Calculated properties

| formula | method | remark | reaction threshold energy from thermochemistry at 0 K [eV] |
|---|---|---|---|
| gas-phase dissociative ionization e⁻ + IrCp(N2) → IrCp + N2⁺ + 2 e⁻ | CCSD(T)//ωB97X-D3(BJ) | not checked against measurements | 17.00 |
| gas-phase ion-pair formation e⁻ + Sc(NMe2)2(OH) → Sc(NMe2)(OH)⁺ + NMe2⁻ + e⁻ | PBE0-D3(BJ)//ωB97X-D3(BJ) | not checked against measurements | 8.73 |